Calculated properties

At the HSE06 level, ordered Mg₀.₂₅Zn₀.₇₅O in Pmn2₁, no. 31 (carriers: holes) shows a smallest eigenvalue of the HSE06 hole effective mass tensor of 2.09 m0, a HSE06 hole effective mass along the heaviest direction of 2.88 m0, an assured valence-band density of states effective mass at the HSE06 level of 3.55 m0, a hole Fermi surface complexity factor (HSE06) of 1.7, an assured Nv*K* for holes (HSE06) of 1.7 and a smallest HSE06-calculated vertical energy distance from the hole band to the next band near the VB edge of 0.01 eV.

According to HSE06, AlBeMgAgTe₄ in Pc, no. 7 (carriers: holes) has a smallest eigenvalue of the HSE06 hole effective mass tensor of 0.35 m0, a HSE06 hole effective mass along the heaviest direction of 1.10 m0, an assured valence-band density of states effective mass at the HSE06 level of 0.56 m0 and a smallest HSE06-calculated vertical energy distance from the hole band to the next band near the VB edge of 0.05 eV.

At the HSE06 level, MgZnBe2Se4 in Pc (carriers: holes) shows a smallest eigenvalue of the HSE06 hole effective mass tensor of 0.60 m0, a HSE06 hole effective mass along the heaviest direction of 1.22 m0, an assured valence-band density of states effective mass at the HSE06 level of 0.78 m0, a hole Fermi surface complexity factor (HSE06) of 0.9, an assured Nv*K* for holes (HSE06) of 0.9 and a smallest HSE06-calculated vertical energy distance from the hole band to the next band near the VB edge of 0.03 eV.